As3N5 (No. 44), +2.4% (100) biaxial strain
functional: PBEsol+D3(BJ)
CBM effective mass: 0.29 m0

2H-silicon carbide (No. 186)
functional: PBE
calculated energy gap: 2.30 eV
measured: band gap = 3.2 eV (2H)

MgBi2TiO6 (No. 148)
functional: HSEsol
calculated Eg (direct): 3.742 eV

MgZn3S3Te (No. 156), under uniaxial strain of +3% in the [11-20] direction
functional: PBEsol
remark: without LO-TO splitting
top zone-centre optical mode: 358 cm⁻¹